DFT results

## NaCaCo₂F₇ [Imma]
PBE+U results
maximum site-projected spin moment: 2.790 μ_B

## SbAlNP [P3m1], on the lattice of GaAlNP
HSEsol results
calculated band-gap energy: 0.00 eV